Simulation summary

Calculations on Ti3GaC2 (P6_3/mmc) with r2SCAN yield a line resistivity at 8 nm linewidth and 300 K (square cross-section, r2SCAN with any spin-orbit coupling correction) of 25.4 μΩ-cm, a Drude relaxation time at 300 K (r2SCAN, with any spin-orbit correction) of 20.0 fs, a ρph(77 K) from Ziman's resistivity formula of 2.39 μΩ-cm, a ħω_p (r2SCAN, incl. any SOC correction) of 3.58 eV, a r2SCAN phonon-limited temperature coefficient of resistivity α at 300 K with any correction for spin-orbit coupling of 0.414 % per K and a resistivity anisotropy ρ_max/ρ_min (r2SCAN, with any spin-orbit correction) of 5.18.
Calculations on K2CeMnO4 (P2/c) with r2SCAN+U yield a shear modulus of elasticity of 37 GPa and a modulus of elasticity in tension of 96 GPa.
With r2SCAN, we obtain for Ag2GaBO4 (I-4) a density of 6.65 g/cm^3, a decomposition energy (negative if stable) of 77 meV atom⁻¹ and a cohesive energy of 4.74 eV per atom.
Calculations on Sc5Sn3 (P63/mcm) with r2SCAN, for the best-conducting or the mean polarisation (remark: above a zero of ε1 at 0.32 eV that is too damped to count) yield an energy ħω_pl of the lowest plasma resonance (highest-conductivity or mean polarisation) of 14.36 eV.
Calculations on CdBe2Se3 (Fdd2) (temperature: 900, bands: hse06, doping: 20) with Boltzmann transport at a constant relaxation time (r2SCAN's bands fitted to HSE06's, with spin-orbit coupling) yield a CRTA Seebeck coefficient α at an n-type carrier density of 10²⁰ cm⁻³ and 900 K of -191 μV/K, a conductivity effective mass at an electron concentration of 10²⁰ cm⁻³ and 900 K of 0.39 m_e, a Fermi surface complexity factor at 900 K for an electron concentration of 10²⁰ cm⁻³ of 2.1, a power factor S²σ at optimal electron doping at 900 K for a relaxation time of 10 fs of 35.2 μW/(cm K²), a maximum n-type power factor along the best axis at 900 K (τ = 10 fs) of 44.5 μW/(cm K²) and a peak σS² along the most favorable axis relative to σS² along the least favorable axis at equal n-type doping (900 K) of 2.2.
Calculations on Sc4Zn3Ga (R-3m) with anisotropic Eliashberg theory in r2SCAN yield an anisotropic Eliashberg Tc (r2SCAN) of 0.0 K.
With r2SCAN, we obtain for a Rh7B3(10-10) slab (P6_3mc) a work function of 4.77 eV.
With HSE06, we obtain for InAl2N3 (Cmc2_1) an ω_max(Γ) in HSE06 without LO-TO splitting of 728 cm-1, a dS/dΩ of the strongest Raman line with ω > 50 cm⁻¹ (HSE06) of 92.3 10⁻⁹ per cm and steradian, a total Raman scattering efficiency above 50 cm⁻¹ (HSE06, LO modes excluded) of 424.7 10⁻⁹ per cm and steradian and a HSE06 area fraction of the strongest peak in the Raman spectrum of 22 %.
With HSE06, we obtain for CuGeAsS (Pca21) a theoretical minimum direct band gap of 1.25 eV and a theoretical Eg^SOC of 0.99 eV.
With HSE06, we obtain for α-Cu3V2O8 (P-1) a HSE06 BTE mean free path Λ50 at 50% thermal conductivity accumulation at 300 K of 25.5 nm and a relative contribution of four-phonon processes to the scattering of heat-carrying modes at 300 K, from the Boltzmann transport equation with HSE06 of 10.2 %.
With Boltzmann equation in r2SCAN+rVV10, we obtain for TeO3 (R-3c) (temperature: 300) an average lattice thermal conductivity at 300 K (r2SCAN+rVV10) of 63.76 W/mK, a r2SCAN BTE phonon thermal conductivity κph in the direction of poorest heat conduction at 300 K of 53.43 W/mK, a highest-to-lowest directional ratio of lattice thermal conductivity κl at 300 K obtained by solving the BTE with r2SCAN force constants of 1.58, a mean phonon Γ/ω at 300 K (r2SCAN BTE) of 0.60 % and a relative coherence contribution to the lattice thermal conductivity at 300 K (BTE, r2SCAN) of 1.00 %.
With r2SCAN+rVV10, we obtain for Cu2HgSiTe2Se2 (Fmm2) (temperature: 300) a κph ∥ c (300 K, BTE, r2SCAN) of 0.83 W/mK.